Computed values

Pd₂Si (palladium silicide) [No. 225] / DFT-LDA / density of states within about 0.2 eV of the Fermi level: 0.568 states/eV per atom / mean Fermi velocity: 5.644 10⁵ m/s